Simulation summary

When the magnesium silver boride MgAg3B [P63/mmc, no. 194] is calculated with PBEsol, the mean atomic volume is 15.3 Å3/atom. We ran EAM (force field) on MgAg2Cu [I4/mmm] (+1.2% biaxial strain in the (110) plane) and found that its mean atomic volume is 17.3 Å3/atom.